{"compound": "monoclinic In₂Na₂S₆Si", "space_group": "Cc, monoclinic", "system": "boron-on-silicon substitution, sublattice concentration 1/4", "method": "r2SCAN meta-GGA", "net spin magnetisation per cell [μB]": 1, "maximum local spin moment [μB]": 0.266}
{"compound": "trigonal Cd₄S₃Te₃Zn₂", "space_group": "P3m1, trigonal", "system": "indium-on-cadmium substitution (site 2 of 4), sublattice concentration 1/12", "method": "r2SCAN meta-GGA", "remark": "doubtful: the moment doesn't fit the electron count, so bands are partly filled on this k-mesh", "net spin magnetisation per cell [μB]": 0.780, "maximum local spin moment [μB]": 0.198}
{"compound": "rhombohedral FeO₆Sc₂Sr", "space_group": "R-3, rhombohedral", "system": "neutral scandium vacancy, 30-atom host supercell", "method": "HSE12s", "net spin magnetisation per cell [μB]": 9, "maximum local spin moment [μB]": 3.170}
{"compound": "rhombohedral As₂Ba₃O₈", "space_group": "R-3m, rhombohedral", "system": "phosphorus-on-oxygen substitution (2-fold site), sublattice concentration 1/16", "method": "r2SCAN meta-GGA", "net spin magnetisation per cell [μB]": 1}
{"compound": "tetragonal IrNi₂", "space_group": "I4/mmm, tetragonal", "system": "platinum-on-iridium substitution, with 20% platinum", "method": "optB86b-vdW", "remark": "doubtful", "net spin magnetisation per cell [μB]": 0.003, "maximum local spin moment [μB]": 0.000}
{"compound": "rhombohedral Cl₆In₂ScTl", "space_group": "R3, rhombohedral", "system": "magnesium-on-thallium substitution, sublattice concentration 1/4", "method": "HLE17", "net spin magnetisation per cell [μB]": 0.996, "maximum local spin moment [μB]": 0.197}
{"compound": "rhombohedral Cs₃SbTe₃", "space_group": "R3m, rhombohedral", "system": "zinc-on-antimony substitution, sublattice concentration 1/4", "method": "DFT-LDA", "net spin magnetisation per cell [μB]": 0.927, "maximum local spin moment [μB]": 0.202}
{"compound": "ramsdellite-type titanium dioxide", "system": "iridium-on-titanium substitution, sublattice concentration 1/8", "method": "RS-DDH", "net spin magnetisation per cell [μB]": 1, "maximum local spin moment [μB]": 0.681}
{"compound": "hexagonal yttrium indium oxide (YInO₃)", "space_group": "P6₃cm, hexagonal", "system": "phosphorus-on-oxygen substitution (site 3 of 4), sublattice concentration 1/18", "method": "v2-sregTM", "net spin magnetisation per cell [μB]": 1.061, "maximum local spin moment [μB]": 0.312}
{"compound": "tetragonal AlGa₂PSb₂", "space_group": "I-4m2, tetragonal", "system": "neutral antisite gallium on the antimony sublattice, 30-atom host supercell", "method": "r2SCAN meta-GGA", "net spin magnetisation per cell [μB]": 0.075, "maximum local spin moment [μB]": 0.011}
{"compound": "RbKPtTe2", "space_group": "Imm2", "system": "neutral Pt vacancy, 40-atom cell", "method": "v2-sregTM", "net spin magnetisation per cell [μB]": 1.95, "maximum local spin moment [μB]": 0.217}
{"compound": "rock-salt InN", "space_group": "Fm-3m", "system": "neutral Co interstitial, 32-atom cell", "method": "DFT-LDA", "net spin magnetisation per cell [μB]": 1.016, "maximum local spin moment [μB]": 0.815}
{"compound": "InGaAl4P6", "space_group": "P3m1", "system": "Zn substituting for In, 1 in 4", "method": "DFT (PBEsol)", "remark": "doubtful: the moment doesn't fit the electron count, so bands are partly filled on this k-mesh", "net spin magnetisation per cell [μB]": 0.556, "maximum local spin moment [μB]": 0.073}
{"compound": "rhombohedral Ba₂NbO₆Tl", "space_group": "R-3, rhombohedral", "system": "neutral antisite thallium on the barium sublattice, 30-atom host supercell", "method": "optB88-vdW", "remark": "doubtful: the moment doesn't fit the electron count, so bands are partly filled on this k-mesh", "net spin magnetisation per cell [μB]": 0.875, "maximum local spin moment [μB]": 0.220}
{"compound": "monoclinic B₃In₂N₅", "space_group": "Cm, monoclinic", "system": "neutral nitrogen vacancy (site 5 of 5), 30-atom host supercell", "method": "DFT-LDA", "net spin magnetisation per cell [μB]": 0.969, "maximum local spin moment [μB]": 0.377}
{"compound": "AgGaPtO4", "space_group": "Imma", "system": "Cd substituting for Ag, 1 in 4", "method": "r2SCAN meta-GGA", "net spin magnetisation per cell [μB]": 0.958, "maximum local spin moment [μB]": 0.204}